Computed values

Task: estimate the TASK result for rhombohedral CdB$_{2}$SiO$_{6}$ [#148].
Answer: hole eff. mass (directional harmonic avg.) 1.620 m_0

Q: What does revTPSS give for cubic LiZrRhSn [#216]?
A: The hole eff. mass (directional harmonic avg.) is 0.942 m_0.

Q: What does PBEsol give for AlInSSe2 [Cc]?
A: The hole eff. mass (directional harmonic avg.) is 1.169 m_0, the polycrystalline shear modulus in the Voigt-Reuss-Hill approximation is 16.11 GPa, the Hill-averaged Young's modulus is 40.25 GPa, the maximum phonon frequency at Γ (simulation cell) is 471.3 cm-1, the Voigt-Reuss-Hill Poisson ratio ν$_{VRH}$ is 0.250 and the isotropic aggregate V$_{P}$ is 3.349 km/s.

Q: What does PBEsol give for monoclinic BeCuGaTe$_{3}$ [#8]?
A: The hole eff. mass (directional harmonic avg.) is 0.218 m_0, the polycrystalline shear modulus in the Voigt-Reuss-Hill approximation is 30.31 GPa, the Hill-averaged Young's modulus is 77.32 GPa, the Voigt-Reuss-Hill Poisson ratio ν$_{VRH}$ is 0.275 and the isotropic aggregate V$_{P}$ is 4.107 km/s.